{"formula": "cubic Ba2WInO6", "sg": "Fm-3m", "case": "Cs_{Ba} defect, 1 out of 8", "xc": "HSE06", "remark": "doubtful: the cells may be in different spin or electronic states, so their differences needn't come from the stated change", "mean density of states in a window of roughly ±0.4 eV centred on E_F [states/eV per atom]": 0.387}
{"formula": "trigonal Hf4SnSe8Te2", "sg": "P3m1", "case": "Sb_{Te} defect (site 1 of 2), 1 out of 6", "xc": "r2SCAN", "mean density of states in a window of roughly ±0.4 eV centred on E_F [states/eV per atom]": 0.133}
{"formula": "cubic PdAsS", "sg": "P213", "case": "(001)-oriented surface, 5.9 Å slab", "xc": "HSE06", "remark": "doubtful: this k-mesh is coarse for a metal", "E_vac − E_F [eV]": 5.2}
{"formula": "monoclinic Ba2CoB2O6", "sg": "C2/m", "xc": "r2SCAN", "remark": "not the ground state", "volume per atom [Å³ per atom]": 13}
{"formula": "rhombohedral Ta4Mo3", "sg": "R3m", "case": "(11-20)-oriented surface, 11.3 Å slab", "xc": "r2SCAN", "mean density of states in a window of roughly ±0.2 eV centred on E_F [states/eV per atom]": 0.813}
{"formula": "hexagonal Nb3MnS6", "sg": "P6322", "case": "Cr_{Mn} defect, 1 out of 4", "xc": "r2SCAN", "mean density of states in a window of roughly ±0.4 eV centred on E_F [states/eV per atom]": 0.294, "spin polarization around the Fermi energy [%]": 47.24, "M_tot per cell [μB]": 15.86, "maximum spin magnetic moment on a single atom [μB]": 4.260}
{"formula": "In2GaAl3Sb6", "sg": "P3m1", "case": "neutral In vacancy (site 1 of 2), 36-atom cell", "xc": "WC", "remark": "doubtful: the moment doesn't fit the electron count, so bands are partly filled on this k-mesh", "M_tot per cell [μB]": 0.621, "maximum spin magnetic moment on a single atom [μB]": 0.174}
{"formula": "trigonal Co2Ga3", "sg": "P-3m1", "xc": "PBEsol", "enthalpy of formation [eV per atom]": -0.3}